Ga5Te6Cl3 (Pm, #6)
functional: r2SCAN+rVV10
atomic volume: 33 Å³/atom

LiGaAl (Cmmm, #65)
functional: r²SCAN
atomic volume: 16 Å³/atom